DFT results

Within rVV10, C9H8INO2S (P-1) (under an applied pressure of 6 GPa) (remark: doubtful: the cell isn't fully relaxed; without LO-TO splitting) is found to have a top zone-centre optical mode of 3119 1/cm. Within MACE-MPA-0 (machine-learned potential), MnFe4 (C2/m) (remark: without LO-TO splitting) is found to have a top zone-centre optical mode of 231 1/cm. Within Stillinger-Weber (force field), HgZnSSe (R3m) (+3% biaxial strain in the (0001) plane, other dimensions held) (remark: without LO-TO splitting) is found to have a top zone-centre optical mode of 398 1/cm. RhC6N6H3 (P-31m) was studied in GGA-PBEsol (remark: without LO-TO splitting), where its top zone-centre optical mode equals 2312 1/cm. Within SevenNet-l3i5 (machine-learned potential), Mg4HfGeO8 (C2/m) (remark: without LO-TO splitting) is found to have a top zone-centre optical mode of 691 1/cm. Within PET-OMat-S (machine-learned potential), Sc5Pt4Sn (P4/mmm) (remark: without LO-TO splitting) is found to have a top zone-centre optical mode of 267 1/cm. C6Al2Cl10N2S4 (P-1) (at 0.5 GPa) was studied in r2SCAN+D3(BJ) (remark: without LO-TO splitting), where its top zone-centre optical mode equals 1541 1/cm. Within GGA-PBEsol, Ni3SbI3 (Pm) (remark: without LO-TO splitting) is found to have a top zone-centre optical mode of 239 1/cm. Mo2Nb2CN (P3m1) was studied in MACE-MPA-0 (machine-learned potential) (remark: without LO-TO splitting), where its top zone-centre optical mode equals 604 1/cm. Ir2BC (P-6m2) was studied in SevenNet-l3i5 (machine-learned potential) (remark: without LO-TO splitting), where its top zone-centre optical mode equals 621 1/cm. Within PET-OMat-S (machine-learned potential), SnGe5Te6 (P2/m) (remark: without LO-TO splitting) is found to have a top zone-centre optical mode of 150 1/cm. HgF (I4/mmm) was studied in vdW-DF-cx (remark: without LO-TO splitting), where its top zone-centre optical mode equals 317 1/cm.